Simulation summary

- Y$_{2}$Si$_{3}$ (Cmcm, no. 63), (131) slab: DFT (r2SCAN) work function Φ 3.85 eV
- WHf$_{2}$Te$_{2}$ (I4/mmm, no. 139), (001) slab: r²SCAN+rVV10 work function Φ 3.88 eV
- ordered Hf$_{0.5}$Zr$_{0.5}$N (P6$_{3}$/mmc, no. 194), (10$\bar{1}$2) slab: DFT (r2SCAN) work function Φ 3.56 eV
- YCoSi2 (P63/mmc), (10-13) surface, no spin: DFT (r2SCAN) work function Φ 3.98 eV
- FeScGe$_{2}$ (Pbam, no. 55), (100) slab: DFT (r2SCAN) work function Φ 3.66 eV
- Al$_{2}$Fe$_{4}$WTi (P4/mmm, no. 123), (103) slab, spin-paired calculation: DFT (r2SCAN) work function Φ 3.87 eV
- Ga$_{2}$Ta$_{6}$Ge$_{9}$As (C2, no. 5), (001) slab: DFT (r2SCAN) work function Φ 4.30 eV
- Sc2MnAl3 (R-3m), (11-23) surface: DFT (r2SCAN) work function Φ 3.92 eV
- Co$_{6}$TiGe$_{6}$ (P6/mmm, no. 191), (11$\bar{2}$2) slab: DFT (r2SCAN) work function Φ 4.67 eV
- Pt$_{3}$Ni$_{2}$Mn (Cmmm, no. 65), (010) slab: DFT (r2SCAN) work function Φ 5.02 eV
- PtLa$_{2}$ (Pnma, no. 62), (112) slab: DFT (r2SCAN) work function Φ 2.98 eV
- La$_{4}$CaO$_{6}$ (C2/m, no. 12), (111) slab: DFT (r2SCAN) work function Φ 2.49 eV